Calculated properties

Within harmonic transition-state theory on optB88-vdW//rev-vdW-DF2, the reaction Ru(CH2CHCHCH)* → Ru* + CH2CHCHCH* on Ru(10-11) (remark: the same calculation in rev-vdW-DF2 missed its lab check on barriers; the barrier may be too low, as DFT didn't follow the whole path) is found to have a log10 of the forward rate constant in s⁻¹ (200 °C) of 5.3, a log10 of the forward rate constant in s⁻¹ (300 °C) of 6.6, a log10 of the forward rate constant in s⁻¹ (400 °C) of 7.5 and a log10 of the backward rate constant in s⁻¹ (300 °C, per site at unit coverages) of 5.2.
Within r²SCAN-D4//PBE0-D3(BJ), the gas-phase reaction [Al(OH)3]2 → 2 Al(OH)3 (remark: not checked against measurements) is found to have a dissociation enthalpy at 298 K of 245.2 kJ/mol.
Os substituting for Mo in free-standing monolayer 2H-MoSe$_{2}$ was studied in rev-vdW-DF2 (remark: such values missed their lab check), where its transition level above valence band (+2/+1) equals -0.11 eV, its transition level below conduction band (+2/+1) equals 1.60 eV, its transition level relative to the vacuum level (+2/+1) equals -5.64 eV, its transition level above valence band (+1/0) equals 0.54 eV, its transition level below conduction band (+1/0) equals 0.95 eV and its transition level relative to the vacuum level (+1/0) equals -4.99 eV.
Within PBE0-D3(BJ)/SMD//B3LYP-D4, Ge–N bond cleavage in Ge(OH)$_{3}$-NHGe(OH)$_{3}$ (a cluster model of an oxidized germanium nitride surface) by HCl in aqueous solution (1 M pre-complexed etchant, +3 explicit H2O, associative route) (remark: this method missed its lab check; the change with temperature is unreliable) is found to have a log10 of the Eyring rate per bond in s⁻¹ (80 °C, 1 mol/L of preassociated etchant) of 8.1.
Within HSE06 ΔSCF, a Si atom (bonded to 4 O at 1.58 to 1.89 Å; 3.2 Å from the defect's centre; 2.3 Å into the amorphous SiO2 from the interface at the C face (000-1) of 4H-SiC) at an O vacancy (charge +2; 3.8 Å into the amorphous SiO2 from the interface at the C face (000-1) of 4H-SiC) in a stack of SiO$_{2}$ on the polar planes of SiC (4H polytype) (remark: atoms' shifts narrowly missed their lab check; one small model of the interface; atoms move off their sites; the frozen core made Si's shifts 12% too large in test molecules) is found to have a core-level Si 2p binding-energy shift (relative to the same atom without the defect) of 1.82 eV.
Within rev-vdW-DF2, the band of the antisymmetric Si-O stretch of O bonded to two Si (the higher in wavenumber of 2 such; one mode per cell) at the reacting site after the step O-H* + O-SiCl3* → (O)2SiCl2* + HCl (earlier: SiCl4 binds at O-H and loses Cl as HCl) on amorphous SiO2 with 4.1 OH per nm² (1.5 nm² cell) (remark: one small patch, and a learned potential made the glass; the product may have lower forms) is found to have a mean length of the stretching bonds of 1.640 Å.
Within DFT (PBEsol), Al:HfO$_{2}$ in the non-polar Pbcn phase, with Al on 6.25% of cation sites and compensating V_O on 1.56% of O sites (polar-phase (111) in-plane lattice, ε$_{∥}$ = +3%, this phase in its lowest-energy epitaxial orientation, single quasirandom Hf$_{30}$Al$_{2}$O$_{63}$ supercell) (remark: not checked against measurements) is found to have an energy relative to the monoclinic film of 57.1 meV per formula unit.
Within LAK on r²SCAN geometries, an O vacancy (charge +1; the missing O was bonded to 3 In; nearest metals In at 1.9 Å, In at 2.0 Å, In at 2.9 Å, In at 3.6 Å and In at 3.7 Å) in In$_{2}$O$_{3}$ in the amorphous phase (remark: not checked against measurements; a learned potential made the glass; it may ionize in a larger cell; this form is never the stable one in HSE06) is found to have a standard deviation of the whole ESR pattern from In, Ga and H hyperfine splittings of 270.7 mT, a standard deviation of the whole ESR pattern from In, Ga and H hyperfine splittings (without the nucleus that adds most) of 135.5 mT and a participation ratio of the spin (as a share of a cell of about 180 atoms) of 0.060.